Compound  System  Functional  Remark  Result
beta-Ga₂O₃  S-on-O substitution adjacent to an O vacancy defect, +1 charge state, spin-1/2, at O sites with 3 and 3 Ga neighbors at average distances of 1.91 and 1.91 Å respectively, near-C1 symmetry  r2SCAN on HSE06 geometries  this charge is never the stable one  net spin on all the Ga atoms 0.59 electrons; net spin on all the O atoms 0.33 electrons; net spin on all the S atoms 0.08 electrons
GaP  Si-on-Ga substitution adjacent to a Ga vacancy defect, net charge +1, electron spin 3/2, roughly Cs local symmetry  DD-PBE0 on HSE06 geometries  the ground state is unsure  net spin on all the Ga atoms 0.25 electrons; net spin on all the P atoms 2.73 electrons; net spin on all the Si atoms 0.02 electrons